First-principles data

tetragonal TaMnPd6 [P4/mmm, tetragonal] by rVV10 => K_0 174 GPa